{"formula": "Bi on Ru's site in amorphous Ru50Zr50", "case": "mean over sites", "xc": "RPBE on r2SCAN geometries", "remark": "not checked against measurements; a learned potential made the glass; only 2 sites gave a value; sites were chosen for an easy hop of the host's atom", "energy barrier for hopping into an adjacent Ru vacancy [eV]": 0.75}
{"formula": "Ti_Ru in a-Ru50Zr50", "case": "mean of the per-site values", "xc": "r2SCAN meta-GGA", "remark": "not checked against measurements; a learned potential made the glass; sites were chosen for an easy hop of the host's atom", "energy barrier for hopping into an adjacent Ru vacancy [eV]": 1.43}